Calculated properties

compound; space group; system; functional; remark; result
4H-silicon carbide; -; complex of a Si vacancy and H in an interstitial position, Si(k) site, total magnetization 1 μ_B (q = -2) and 0 μ_B (q = -3); DD-r²SCAN; -; "mass-weighted displacement ΔQ between the charge states (-2/-3) 0.77 amu^½ Å; largest displacement of an atom between the charge states (-2/-3) 0.07 Å"
α-Al2O3; R-3c; Pt on Al's site, net spin 2 μB at charge -1 and 1 μB at charge -2; HISS; one charge is never the lowest (negative U); "mass-weighted displacement ΔQ between the charge states (-1/-2) 7.69 amu^½ Å; largest displacement of an atom between the charge states (-1/-2) 0.52 Å"
monoclinic hafnia; P2₁/c; complex of a S dopant on an O site and an O vacancy, first O site 3-coordinate by Hf, mean 2.08 Å, second O site 3-coordinate by Hf, mean 2.08 Å, spin-only moments 1 μB (charge +3) and 0 μB (charge +2), charge +3 in a higher-lying local minimum; HISS; "it has rearranged away from the named sites; one charge is never the lowest (negative U)"; "mass-weighted displacement ΔQ between the charge states (+3/+2) 3.33 amu^½ Å; largest displacement of an atom between the charge states (+3/+2) 0.22 Å"
AlN (aluminum nitride); -; complex of a B dopant on an Al site and H in an interstitial position, total magnetic moment 0 μB for q = +1 and 1 μB for q = 0; DD-r²SCAN; one charge is never the lowest (negative U); "mass-weighted displacement ΔQ between the charge states (+1/0) 1.21 amu^½ Å; largest displacement of an atom between the charge states (+1/0) 0.19 Å"
Si (silicon); -; complex of substitutional Ga and Mn in an interstitial position, total magnetic moment 5 μB for q = +1 and 4 μB for q = 0; HSE06; -; "mass-weighted displacement ΔQ between the charge states (+1/0) 1.07 amu^½ Å; largest displacement of an atom between the charge states (+1/0) 0.07 Å"